Relaxed structures from a DFT study of SiH3 adsorbed on Si-terminated Mo3Si(110) precovered with 17.7 O per nm²

They can include metastable forms and reference structures, such as a clean host or a free molecule. Learned potentials proposed many of the starting structures, and made any amorphous part.

A slab (H3Mo48O24Si25), relaxed in rev-vdW-DF2 with the first 32 atoms held:
100
Lattice="11.9807 0 0 -3.9936 11.2955 0 0 0 25" pbc="T T F"
Si 5.99 0 6
Si 9.984 1.412 6
Si 1.997 2.824 6
Si 5.99 4.236 6
Si -1.997 5.648 6
Si 1.997 7.06 6
Si 5.99 8.472 6
Si -1.997 9.884 6
Mo 0.499 0.706 6.865
Mo 3.494 0.706 6.865
Mo -0.499 3.53 6.865
Mo 8.486 3.53 6.865
Mo 4.493 6.354 6.865
Mo 7.488 6.354 6.865
Mo 0.499 9.178 6.865
Mo 3.494 9.178 6.865
Mo 7.987 0.706 7.729
Mo 5.99 2.118 7.729
Mo 3.994 3.53 7.729
Mo 1.997 4.942 7.729
Mo 0 6.354 7.729
Mo -1.997 7.766 7.729
Mo 7.987 9.178 7.729
Mo 5.99 10.589 7.729
Mo 1.498 2.118 8.594
Mo 10.483 2.118 8.594
Mo 6.489 4.942 8.594
Mo 9.485 4.942 8.594
Mo 2.496 7.766 8.594
Mo 5.491 7.766 8.594
Mo -1.498 10.589 8.594
Mo 1.498 10.589 8.594
Si 3.979 1.465 9.373
Si 7.968 2.806 9.419
Si 3.973 5.664 9.401
Si 8.026 7.076 9.405
Si 0.023 8.433 9.396
Si 11.961 0.035 9.459
Si 0.015 4.206 9.466
Si 3.936 9.882 9.489
Mo 9.464 0.597 10.328
Mo -2.588 9.144 10.335
Mo 6.485 9.215 10.298
Mo 6.53 0.805 10.405
Mo 5.472 3.453 10.443
Mo 2.536 3.571 10.353
Mo 1.47 6.32 10.386
Mo -1.448 6.421 10.412
Mo 0.005 10.614 10.931
Mo 7.964 4.939 11.022
Mo 6.001 6.367 10.969
Mo 9.958 3.529 11.069
Mo 1.958 0.654 11.23
Mo 4.043 7.733 11.336
Mo 2.032 9.152 11.322
Mo -0.105 2.056 11.358
O 5.142 0.695 12.017
Mo 3.7 5.041 11.986
Mo -0.489 8.288 11.986
Mo 8.24 7.812 12.068
Mo 7.572 10.494 12.062
O 8.464 1.116 12.175
Mo 0.284 4.743 12.194
Mo 4.552 10.315 12.162
O -0.948 6.345 12.479
Mo 4.801 2.714 12.732
O 3.001 1.628 12.835
Mo 7.378 2.839 12.814
Si 2.229 3.091 12.866
O 11.012 1.082 13.033
O 10.431 4.173 13.039
Si 9.555 5.604 12.998
O 4.875 8.552 13.05
Si 1.75 6.65 13.112
O 1.246 8.2 13.137
O 2.63 10.225 13.116
O -2.575 11.078 13.113
O 0.655 2.955 13.211
O 8.026 4.746 13.21
O 3.383 6.67 13.191
Si 6.406 5.551 13.292
Si -1.097 10.358 13.36
Si 5.584 0.085 13.561
O 7.371 8.999 13.556
Si 9.489 1.122 13.657
O 8.928 6.894 13.748
O -1.306 8.798 13.733
O 3.39 3.909 13.754
O 5.961 3.992 13.808
O 0.964 5.543 13.985
O 6.185 1.489 14.081
O 5.136 10.897 14.065
O 8.788 2.39 14.311
Si 6.009 8.331 14.282
O 0.17 10.964 14.268
O 6.193 6.676 14.461
H 3.954 9.491 16.345
Si 5.413 9.194 16.365
H 6.212 10.416 16.647
H 5.698 8.156 17.399

A slab (H3Mo48O24Si25), relaxed in rev-vdW-DF2 with the first 32 atoms held:
100
Lattice="11.9807 0 0 -3.9936 11.2955 0 0 0 25" pbc="T T F"
Si 5.99 0 6
Si 9.984 1.412 6
Si 1.997 2.824 6
Si 5.99 4.236 6
Si -1.997 5.648 6
Si 1.997 7.06 6
Si 5.99 8.472 6
Si -1.997 9.884 6
Mo 0.499 0.706 6.865
Mo 3.494 0.706 6.865
Mo -0.499 3.53 6.865
Mo 8.486 3.53 6.865
Mo 4.493 6.354 6.865
Mo 7.488 6.354 6.865
Mo 0.499 9.178 6.865
Mo 3.494 9.178 6.865
Mo 7.987 0.706 7.729
Mo 5.99 2.118 7.729
Mo 3.994 3.53 7.729
Mo 1.997 4.942 7.729
Mo 0 6.354 7.729
Mo -1.997 7.766 7.729
Mo 7.987 9.178 7.729
Mo 5.99 10.589 7.729
Mo 1.498 2.118 8.594
Mo 10.483 2.118 8.594
Mo 6.489 4.942 8.594
Mo 9.485 4.942 8.594
Mo 2.496 7.766 8.594
Mo 5.491 7.766 8.594
Mo -1.498 10.589 8.594
Mo 1.498 10.589 8.594
Si 3.99 1.461 9.363
Si 7.979 2.827 9.391
Si 3.971 5.665 9.403
Si 8.028 7.077 9.405
Si 0.025 8.433 9.392
Si 11.961 0.039 9.457
Si 0.018 4.206 9.463
Si 3.931 9.874 9.472
Mo 9.448 0.606 10.345
Mo -2.585 9.146 10.332
Mo 6.484 9.214 10.3
Mo 6.609 0.85 10.447
Mo 5.473 3.461 10.433
Mo 2.54 3.565 10.356
Mo 1.472 6.319 10.386
Mo -1.446 6.419 10.407
Mo 0.016 10.628 10.928
Mo 7.971 4.933 11.02
Mo 6.008 6.363 10.967
Mo 9.965 3.518 11.074
Mo 1.971 0.652 11.229
Mo 4.053 7.74 11.342
Mo 2.039 9.148 11.331
Mo -0.1 2.056 11.354
O 5.161 0.703 12.017
O 8.095 1.02 11.965
Mo 3.711 5.038 11.986
Mo -0.475 8.28 11.969
Mo 8.244 7.815 12.069
Mo 7.59 10.476 12.058
Mo 0.292 4.738 12.194
Mo 4.525 10.318 12.168
O -0.941 6.343 12.474
Mo 4.802 2.703 12.721
O 3.009 1.627 12.84
Mo 7.399 2.813 12.761
Si 2.24 3.092 12.866
O 10.445 4.171 13.046
Si 9.563 5.597 12.991
O 11.041 1.058 13.088
Si 1.76 6.64 13.11
O 1.25 8.187 13.13
O 4.89 8.567 13.07
O 2.618 10.211 13.127
O -2.566 11.068 13.107
O 0.666 2.947 13.21
O 8.042 4.725 13.21
O 3.394 6.673 13.191
Si 6.422 5.527 13.278
Si -1.089 10.343 13.348
Si 5.586 0.087 13.57
O 7.379 8.994 13.572
O 8.929 6.884 13.74
O -1.297 8.786 13.723
O 3.405 3.904 13.756
O 5.986 3.959 13.784
Si 9.625 1.101 13.852
O 0.973 5.537 13.988
O 6.183 1.489 14.1
O 5.075 10.929 14.093
O 8.834 2.385 14.273
Si 6.025 8.302 14.282
O 0.168 10.958 14.264
O 6.2 6.647 14.456
Si 5.449 9.146 16.381
H 3.984 9.41 16.406
H 6.217 10.397 16.643
H 5.798 8.129 17.415

A slab (H3Mo48O24Si25), relaxed in rev-vdW-DF2 with the first 32 atoms held:
100
Lattice="11.9807 0 0 -3.9936 11.2955 0 0 0 25" pbc="T T F"
Si 5.99 0 6
Si 9.984 1.412 6
Si 1.997 2.824 6
Si 5.99 4.236 6
Si -1.997 5.648 6
Si 1.997 7.06 6
Si 5.99 8.472 6
Si -1.997 9.884 6
Mo 0.499 0.706 6.865
Mo 3.494 0.706 6.865
Mo -0.499 3.53 6.865
Mo 8.486 3.53 6.865
Mo 4.493 6.354 6.865
Mo 7.488 6.354 6.865
Mo 0.499 9.178 6.865
Mo 3.494 9.178 6.865
Mo 7.987 0.706 7.729
Mo 5.99 2.118 7.729
Mo 3.994 3.53 7.729
Mo 1.997 4.942 7.729
Mo 0 6.354 7.729
Mo -1.997 7.766 7.729
Mo 7.987 9.178 7.729
Mo 5.99 10.589 7.729
Mo 1.498 2.118 8.594
Mo 10.483 2.118 8.594
Mo 6.489 4.942 8.594
Mo 9.485 4.942 8.594
Mo 2.496 7.766 8.594
Mo 5.491 7.766 8.594
Mo -1.498 10.589 8.594
Mo 1.498 10.589 8.594
Si 7.982 2.851 9.424
Si -0.018 4.285 9.366
Si 0.002 8.51 9.439
Si 4.019 9.907 9.364
Si 7.978 11.242 9.434
Si 4.007 1.422 9.471
Si 3.964 5.546 9.453
Si 7.994 7.051 9.451
Mo -1.453 6.458 10.336
Mo 6.463 9.242 10.348
Mo 6.531 0.734 10.438
Mo 9.377 0.693 10.364
Mo 5.471 3.538 10.389
Mo 1.44 6.248 10.429
Mo -2.557 9.181 10.377
Mo 2.496 3.591 10.463
Mo -0.071 2.081 10.938
Mo 3.919 7.644 10.853
Mo 2.013 9.143 11.034
Mo 5.968 6.423 11.12
Mo 10.006 3.599 11.2
Mo 1.993 0.682 11.328
Mo 7.978 5.048 11.347
Mo -0.034 10.671 11.366
Mo 7.681 2.402 12.017
O 2.994 10.531 12.021
Mo 7.317 10.859 12.007
Mo 4.355 2.135 12.105
O 1.071 3.426 12.059
Mo 8.308 7.715 12.122
Mo -0.277 7.968 12.065
Mo 3.587 5.242 12.271
O 5.651 9.603 12.44
Mo 8.513 0.027 12.672
Mo 0.924 5.428 12.739
O -0.932 4.556 12.802
Si -1.671 6.037 12.9
O 4.902 0.372 12.959
O 6.407 7.28 13.002
O 1.488 8.697 13.007
O 2.587 1.711 13.147
O 9.454 2.808 13.115
O 7.188 4.097 13.14
Si -2.327 9.622 13.051
O -2.939 11.147 13.097
O 8.724 5.956 13.218
Si 2.913 7.87 13.154
O -0.712 9.694 13.203
Si 10.811 1.86 13.286
Si 5.582 3.988 13.34
Si 1.484 2.804 13.622
O 7.325 1.281 13.691
O 2.431 6.4 13.658
O 10.237 0.378 13.778
O -0.428 6.744 13.793
Si 5.704 8.529 13.828
O 4.773 5.237 13.926
O 8.791 8.575 13.938
O 5.138 2.552 14.098
O 2.009 4.194 14.179
O 4.082 8.444 14.16
Si 5.763 0.932 14.319
O 0.069 2.3 14.284
O 5.696 0.21 15.661
H 7.715 10.261 15.698
Si 6.708 9.185 15.852
H 7.283 7.938 16.425
H 5.554 9.66 16.668

A slab (Mo48O24Si24), relaxed in rev-vdW-DF2 with the first 32 atoms held:
96
Lattice="11.9807 0 0 -3.9936 11.2955 0 0 0 25" pbc="T T F"
Si 5.99 0 6
Si 9.984 1.412 6
Si 1.997 2.824 6
Si 5.99 4.236 6
Si -1.997 5.648 6
Si 1.997 7.06 6
Si 5.99 8.472 6
Si -1.997 9.884 6
Mo 0.499 0.706 6.865
Mo 3.494 0.706 6.865
Mo -0.499 3.53 6.865
Mo 8.486 3.53 6.865
Mo 4.493 6.354 6.865
Mo 7.488 6.354 6.865
Mo 0.499 9.178 6.865
Mo 3.494 9.178 6.865
Mo 7.987 0.706 7.729
Mo 5.99 2.118 7.729
Mo 3.994 3.53 7.729
Mo 1.997 4.942 7.729
Mo 0 6.354 7.729
Mo -1.997 7.766 7.729
Mo 7.987 9.178 7.729
Mo 5.99 10.589 7.729
Mo 1.498 2.118 8.594
Mo 10.483 2.118 8.594
Mo 6.489 4.942 8.594
Mo 9.485 4.942 8.594
Mo 2.496 7.766 8.594
Mo 5.491 7.766 8.594
Mo -1.498 10.589 8.594
Mo 1.498 10.589 8.594
Si 3.992 1.464 9.364
Si 7.978 2.826 9.392
Si 3.975 5.659 9.402
Si 8.029 7.074 9.402
Si 0.025 8.432 9.39
Si 11.958 0.04 9.454
Si 0.016 4.206 9.462
Si 3.93 9.876 9.471
Mo 9.443 0.606 10.346
Mo -2.582 9.148 10.326
Mo 6.485 9.212 10.304
Mo 6.61 0.845 10.449
Mo 5.476 3.462 10.44
Mo 2.539 3.568 10.354
Mo 1.467 6.319 10.386
Mo -1.446 6.42 10.412
Mo 0.019 10.628 10.927
Mo 7.967 4.928 11.026
Mo 6.013 6.364 10.973
Mo 9.964 3.516 11.076
Mo 1.977 0.657 11.224
Mo -0.096 2.06 11.35
Mo 4.035 7.726 11.278
Mo 2.034 9.15 11.333
O 5.163 0.702 12.02
O 8.096 1.021 11.969
Mo 3.706 5.044 11.986
Mo -0.474 8.274 11.967
Mo 7.602 10.489 12.049
Mo 8.263 7.8 12.051
Mo 0.293 4.737 12.194
Mo 4.523 10.315 12.173
O -0.94 6.338 12.481
Mo 4.807 2.706 12.727
O 3.015 1.629 12.837
Mo 7.403 2.809 12.771
Si 2.243 3.093 12.866
O 10.446 4.163 13.049
Si 9.565 5.589 12.991
O 4.886 8.554 13.05
O 11.046 1.052 13.084
Si 1.76 6.64 13.115
O 1.248 8.188 13.13
O 2.623 10.21 13.132
O -2.56 11.073 13.102
O 0.669 2.946 13.208
O 8.043 4.721 13.22
O 3.39 6.671 13.19
Si 6.42 5.529 13.296
Si -1.087 10.341 13.344
Si 5.585 0.085 13.572
O 7.411 9.025 13.561
O 8.924 6.881 13.73
O -1.303 8.784 13.717
O 3.406 3.905 13.757
O 5.988 3.959 13.801
Si 9.634 1.065 13.859
O 0.971 5.535 13.988
O 6.182 1.486 14.104
O 5.113 10.876 14.106
Si 6.051 8.311 14.214
O 8.835 2.345 14.276
O 0.168 10.953 14.263
O 6.198 6.673 14.479
